formula  theory  remark  acceptor level [eV]
Cu2O, doped with 10^18 cm⁻³ Li, grown at 900 °C with anion share 0.2 and 10^−2 bar of hydrogen, annealed at 400 °C  VASP (PBEsol)  hydrogen from H2 or its compound with the anion, whichever gives it the lower chemical potential  0.145
WSe2:Ta ([Ta] = 10^19.3 cm⁻³, growth temperature 650 °C, anion share 0.6)  HSE06 with charged-cell correction  -  0.151